Relaxed structures from a DFT study of In on Ge's site next to a vacancy of Ge in Ge (Fd-3m); at the measured lattice

They can include metastable forms, forms that only their symmetry keeps from distorting, and reference structures, such as a clean host or a free molecule. Many lattices were held, and may come from another functional. Learned potentials proposed many of the starting structures, and made any amorphous part.

A supercell with the defect (214 Ge and 1 In atoms, charge -2, net moment 1 μB), relaxed in HSE06:
215
Lattice="-16.9712 0.0001 0 -0.0001 16.9732 0 0 0 -16.9735" pbc="T T T"
Ge -16.271 0.704 -16.266
Ge -10.6 0.714 -16.273
Ge -4.946 0.715 -16.265
Ge -13.43 3.53 -16.268
Ge -7.732 3.582 -16.268
Ge -2.124 3.567 -16.252
Ge -16.272 6.351 -16.253
Ge -10.6 6.369 -16.265
Ge -4.769 6.546 -16.299
Ge -13.456 9.183 -16.276
Ge -7.748 9.191 -16.252
Ge -16.364 11.923 -16.334
Ge -10.611 12.016 -16.266
Ge -4.965 12.016 -16.253
Ge -13.463 14.825 -16.282
Ge -2.132 14.832 -16.276
Ge -7.785 14.858 -16.268
Ge -0.883 7.77 -15.016
Ge -3.546 10.433 -15.016
Ge -0.714 2.127 -14.858
Ge -14.841 4.944 -14.851
Ge -12.026 7.782 -14.859
Ge -14.903 10.588 -14.882
Ge -9.187 10.602 -14.857
Ge -12.041 13.425 -14.86
Ge -6.371 13.446 -14.851
Ge -0.727 13.384 -14.882
Ge -14.862 16.247 -14.86
Ge -9.201 16.267 -14.85
Ge -3.534 16.262 -14.859
Ge -12.02 2.114 -14.85
Ge -6.363 2.127 -14.848
Ge -9.188 4.952 -14.848
Ge -3.577 4.964 -14.839
Ge -6.352 7.739 -14.84
Ge -16.371 9.14 -13.544
Ge -2.176 11.917 -13.544
Ge -13.47 11.999 -13.461
Ge -16.288 14.817 -13.461
Ge -13.445 0.694 -13.445
Ge -7.78 0.707 -13.439
Ge -2.124 0.704 -13.44
Ge -16.267 3.534 -13.437
Ge -10.607 3.534 -13.439
Ge -4.946 3.525 -13.427
Ge -2.11 6.338 -13.445
Ge -13.438 6.363 -13.439
Ge -7.79 6.368 -13.427
Ge -10.61 9.191 -13.44
Ge -4.977 9.206 -13.445
Ge -7.78 12.02 -13.437
Ge -10.621 14.842 -13.446
Ge -4.953 14.851 -13.439
Ge -14.901 7.777 -12.075
Ge -3.544 7.771 -12.052
Ge -0.732 10.583 -12.074
Ge -3.538 13.386 -12.075
Ge -14.853 2.114 -12.027
Ge -9.19 2.125 -12.019
Ge -3.537 2.113 -12.016
Ge -6.366 4.95 -12.024
Ge -0.71 4.941 -12.012
Ge -12.019 4.951 -12.02
Ge -9.2 7.778 -12.016
Ge -12.04 10.603 -12.039
Ge -6.373 10.606 -12.012
Ge -14.863 13.425 -12.037
Ge -9.201 13.434 -12.027
Ge -0.713 16.247 -12.038
Ge -12.026 16.261 -12.026
Ge -6.363 16.269 -12.02
Ge -16.272 0.693 -10.617
Ge -10.609 0.705 -10.61
Ge -4.95 0.707 -10.6
Ge -13.438 3.531 -10.61
Ge -7.775 3.54 -10.6
Ge -2.123 3.527 -10.601
Ge -16.267 6.361 -10.61
Ge -10.607 6.365 -10.6
Ge -4.948 6.367 -10.614
Ge -13.466 9.182 -10.637
Ge -7.788 9.193 -10.601
Ge -2.134 9.181 -10.626
Ge -16.288 12 -10.642
Ge -10.621 12.015 -10.618
Ge -4.954 12.019 -10.609
Ge -13.446 14.841 -10.618
Ge -7.783 14.849 -10.611
Ge -2.132 14.822 -10.637
Ge -12.019 2.124 -9.192
Ge -6.357 2.131 -9.181
Ge -0.706 2.114 -9.195
Ge -14.845 4.951 -9.192
Ge -9.183 4.958 -9.181
Ge -3.535 4.955 -9.193
Ge -12.027 7.78 -9.201
Ge -6.36 7.781 -9.193
Ge -0.712 7.781 -9.2
Ge -14.864 10.602 -9.213
Ge -9.201 10.609 -9.195
Ge -3.534 10.604 -9.2
Ge -12.026 13.435 -9.2
Ge -6.363 13.441 -9.192
Ge -0.713 13.424 -9.213
Ge -14.853 16.261 -9.2
Ge -9.191 16.269 -9.192
Ge -3.534 16.26 -9.201
Ge -13.437 0.705 -7.781
Ge -7.776 0.712 -7.774
Ge -2.122 0.714 -7.773
Ge -16.265 3.532 -7.781
Ge -10.602 3.539 -7.774
Ge -4.944 3.551 -7.76
Ge -13.427 6.364 -7.779
Ge -7.765 6.372 -7.761
Ge -2.123 6.37 -7.774
Ge -16.268 9.193 -7.781
Ge -10.6 9.193 -7.773
Ge -4.946 9.192 -7.774
Ge -13.445 12.016 -7.792
Ge -7.783 12.022 -7.781
Ge -2.123 12.019 -7.781
Ge -16.271 14.843 -7.792
Ge -10.609 14.851 -7.781
Ge -4.95 14.859 -7.779
Ge -14.845 2.125 -6.362
Ge -9.182 2.132 -6.356
Ge -12.007 4.958 -6.356
Ge -0.702 4.954 -6.363
Ge -14.841 7.781 -6.373
Ge -12.021 10.609 -6.374
Ge -6.361 10.613 -6.363
Ge -0.71 10.606 -6.36
Ge -14.853 13.434 -6.373
Ge -9.19 13.442 -6.362
Ge -3.534 13.447 -6.374
Ge -12.019 16.269 -6.363
Ge -6.357 16.28 -6.356
Ge -0.707 16.267 -6.375
Ge -3.524 2.152 -6.337
Ge -6.341 4.975 -6.331
Ge -9.162 7.791 -6.337
Ge -3.523 7.792 -6.348
Ge -16.264 0.705 -4.954
Ge -16.254 6.367 -4.963
Ge -13.428 9.196 -4.958
Ge -10.609 12.022 -4.954
Ge -4.948 12.034 -4.963
Ge -13.438 14.85 -4.954
Ge -2.12 14.859 -4.958
Ge -10.602 0.712 -4.947
Ge -4.944 0.726 -4.935
Ge -13.428 3.54 -4.946
Ge -7.765 3.549 -4.936
Ge -2.119 3.587 -4.899
Ge -10.588 6.371 -4.935
Ge -4.924 6.391 -4.9
Ge -7.727 9.196 -4.899
Ge -2.114 9.202 -4.922
Ge -16.262 12.024 -4.95
Ge -7.775 14.86 -4.946
Ge -12.007 2.132 -3.528
Ge -0.704 2.124 -3.535
Ge -6.341 2.157 -3.512
Ge -14.848 4.954 -3.537
Ge -9.157 4.975 -3.512
Ge -12.018 7.782 -3.534
Ge -0.679 7.768 -3.53
Ge -14.838 10.605 -3.547
Ge -9.191 10.612 -3.535
Ge -3.547 10.637 -3.531
Ge -12.02 13.44 -3.534
Ge -6.362 13.44 -3.537
Ge -0.711 13.449 -3.547
Ge -14.847 16.268 -3.535
Ge -9.183 16.281 -3.528
Ge -3.533 16.269 -3.534
Ge -3.481 5.057 -3.43
Ge -6.258 7.834 -3.43
Ge -13.427 0.706 -2.123
Ge -7.766 0.727 -2.114
Ge -2.123 0.712 -2.114
Ge -16.257 3.527 -2.123
Ge -10.587 3.549 -2.114
Ge -4.93 3.589 -2.092
Ge -13.441 6.371 -2.116
Ge -7.726 6.385 -2.092
Ge -16.276 9.235 -2.135
Ge -10.602 9.192 -2.114
Ge -13.44 12.022 -2.125
Ge -7.788 12.031 -2.123
Ge -2.08 12.01 -2.135
Ge -16.265 14.847 -2.125
Ge -4.944 14.845 -2.116
Ge -10.608 14.86 -2.124
Ge -2.108 6.538 -1.96
Ge -4.777 9.208 -1.961
Ge -14.844 2.115 -0.706
Ge -9.165 2.148 -0.692
Ge -3.525 2.142 -0.697
Ge -12.017 4.957 -0.708
Ge -0.691 4.957 -0.72
Ge -14.881 7.782 -0.722
Ge -9.172 7.791 -0.697
Ge -0.888 10.427 -0.676
Ge -12.029 10.604 -0.708
Ge -6.359 10.624 -0.72
Ge -14.896 13.39 -0.706
Ge -9.199 13.444 -0.706
Ge -3.533 13.406 -0.722
Ge -12.028 16.26 -0.701
Ge -6.358 16.27 -0.707
Ge -0.712 16.259 -0.708
Ge -6.265 5.05 -0.64
In -2.831 8.486 -0.007
